DFT results

In2Sb2S3Te3 (space group Cm), sheet, 1 layer
functional: PBE0@PBE
remark: doubtful
electron affinity: 4.40 eV

Co2As (space group Pnma, No. 62)
functional: PBEsol
D_calc: 9.393 g/cc
mean nearest-neighbour distance: 2.296 Å
a-axis lattice constant: 5.372 Å
b: 3.651 Å
c-axis length: 6.951 Å
mean nearest-neighbour (NN) distance of arsenic for a coordination number of 9: 2.384 Å
measured: Co2As (phase not stated): density 8.28 g/cm³

Hf3ZrO8 (space group P-42m)
functional: r2SCAN
a-axis lattice constant: 5.051 Å
c-axis length: 5.186 Å

PdAgCuIn (space group P3m1, No. 156)
functional: PET-OMat-S (machine-learned potential)
remark: without LO-TO splitting
ω_max(Γ): 201 cm^-1

Ge5Si9 (space group R3m, No. 160), P-on-Ge substitution (site 1 of 5), 1 in every 15 substituted
functional: PBEsol
calculated maximum gap around the Fermi energy: 0.333 eV
calculated occupied-unoccupied gap: 0.000 eV

rock-salt MgO, (110)-oriented surface, 6.0 Å slab
functional: PBEsol+D3(BJ)
electron affinity: 2.49 eV
measured: MgO (Fm-3m): electron affinity 0.85 eV

ZrTaC2 (space group R-3m), (10-10) surface, 4.7 Å film
functional: PBE
D(E) averaged from about 0.2 eV below to about 0.2 eV above EF: 0.659 states/eV per atom

SiGe (space group R-3m, No. 166), (11-20)-oriented surface, H-passivated thin film, t = 7.9 Å
functional: LDA
remark: doubtful: it includes the strain energy of another functional's geometry
surface energy referenced to the bulk and molecular H2: 0.186 J/m2

PbCl2 (space group Fm-3m), (110) surface, 4.9 Å film
functional: PBEsol
E_surf: 0.12 J/m2

KNaLa2Sn4O12 (space group Pmm2, No. 25)
functional: PBE
remark: doubtful: the cell and its end members may not have kept one structure
E_mix (ref. KLaSn2O6 and NaLaSn2O6, both Amm2): 0.412 meV atom⁻¹

Li2TaNbO6 (space group R3, No. 146), neutral Li-on-Ta antisite defect, 40-atom host supercell
functional: PBEsol
average outward breathing displacement of the defect's nearest neighbours: 0.125 Å
maximum host-atom displacement: 0.229 Å

hexagonal diamond Si (space group P6_3/mmc, No. 194)
functional: Tersoff (force field)
elastic tensor component C44: 55.19 GPa
ν_VRH: 0.257
polycrystalline longitudinal elastic wave velocity vl: 8.689 km s⁻¹
vt (polycrystal): 4.970 km s⁻¹
elastic Debye temperature θD: 605.7 K
measured: Si (Fd-3m): Poisson's ratio 0.28 (298 K), longitudinal speed of sound 8430 m/s, transverse speed of sound 5.34 km/s, Debye temperature 645 K (single crystal, 280 K)

La2PtAuAl6 (space group Cm), (010) surface, 4.3 Å film
functional: PBEsol
remark: doubtful
D(E) averaged from about 0.2 eV below to about 0.2 eV above EF: 0.863 states/eV per atom

Ge2Si5C (space group Pmm2, No. 25), neutral C monovacancy, 32-atom host supercell
functional: PBEsol
average outward breathing displacement of the defect's nearest neighbours: -0.072 Å
maximum host-atom displacement: 0.224 Å

HCdOCl (space group P63mc), (11-20) surface, 9.1 Å film
functional: HSE06@PBE
electron affinity: 3.75 eV

Ga2PSb, (11-20) film, about 8 Å thick ({110} on the underlying cubic axes), with Bi for the outermost Sb
functional: LDA
electron affinity: 4.04 eV